First-principles data

Formula, Space group, Case, Functional, Density of states within about 0.4 eV of the Fermi level [states/eV per atom]
CaLaAl2Si2, P-3m1, "Hf substituting for Ca, 1 in 4", HISS, 0.256